Computed values

DFT (r2SCAN) run on ZnCo₂RhSc₄ (space group R3̄m), Ir substituting for Co, Ir doping level: 12.5% finished: density of states within about 0.4 eV of the Fermi level = 0.558 states/eV per atom, spin polarisation near the Fermi level = -1.55 %, net spin moment of the cell = 3.371 μB, largest spin moment on one atom = 1.420 μB
DFT (PBEsol) run on YScAu2Ge2 (space group P3m1) finished: volume = 19.2 Å³ per atom